Q: What does GFN1-xTB (tight binding) give for GaAlAs2 (Pmc2_1, #26)?
A: The volume is 22.8 Å³/atom.

Task: estimate the SCAN result for LiInPCl (P-6m2, #187).
Answer: density of states within about 0.2 eV of the Fermi level 0.751 states/eV per atom and mean Fermi velocity 2.293 10⁵ m/s

Task: estimate the WC result for a free-standing 2D crystal of Hf2ZrTaSe8.
Answer: work function 5.14 eV

Task: estimate the PET-OMat-S (machine-learned potential) result for hexagonal vanadium disilicide (-4.5% strain along the [11-20] axis, no transverse cell relaxation).
Answer: energy relative to the unstrained cell 31.21 meV/atom and uniaxial stress, positive in tension -18.50 GPa

Q: What does SevenNet-l3i5 (machine-learned potential) give for Hg3Se2Te (Imm2, #44) (remark: without LO-TO splitting)?
A: The highest zone-center phonon is 158 cm-1.

Task: estimate the HSE06 result for yttrium oxyiodide (P4/nmm, #129) (at the lattice parameters of LaOI).
Answer: calculated smallest direct gap 4.235 eV

Q: What does PET-MAD-S 1.6 (machine-learned potential) give for LiAgGeS3 (P21)?
A: The shear modulus (Hill average) is 15.34 GPa, the Young's modulus (Hill average) is 41.02 GPa, the Poisson's ratio (Hill average) is 0.337, the longitudinal speed of sound in a polycrystal is 4.126 km/s, the transverse speed of sound in a polycrystal is 2.045 km/s and the elastic Debye temperature is 246.1 K.

Q: What does rSCAN give for CdHgS2 (P3m1, #156)?
A: The calculated smallest direct gap is 0.636 eV.

Task: estimate the r²SCAN result for In2AlAsSb2 (Imm2, #44) (-4.5% (001) biaxial strain, out-of-plane dimension fixed).
Answer: calculated band gap 0.53 eV

Q: What does LDA give for InGaPSb (Pmm2, #25) (remark: without LO-TO splitting)?
A: The highest zone-center phonon is 310 cm-1.

Q: What does r²SCAN give for GeSSe (P3m1, #156) (remark: doubtful: it includes the strain energy of another functional's geometry)?
A: The formation energy is -0.20 eV/atom.

Q: What does revPBE give for Sn3Ge4C (P3m1, #156) (remark: doubtful)?
A: The density of states within about 0.2 eV of the Fermi level is 0.120 states/eV per atom.